Computed values

With HSE06 on r²SCAN geometries, we obtain for a Ga atom (with a share of the trapped electrons; neighbours O at 1.87, 1.87 and 1.93 Å; nearest metal In at 2.59 Å; 1.82 Å from the defect) at an O vacancy (charge 0; the missing O was bonded to 3 In and 1 Ga; nearest metals In at 1.5 Å, Ga at 1.8 Å, In at 2.6 Å, In at 2.7 Å and Ga at 3.2 Å) in reduced-density amorphous InGaZnO<sub>4</sub> (ρ = 5.53 g cm⁻³) (remark: such values missed their lab check; a learned potential made the glass; includes a lasting rearrangement of the glass) a ⁷¹Ga quadrupole coupling C_Q (eQV_zz/h) of -22.4 MHz and a η<sub>Q</sub> of 0.61.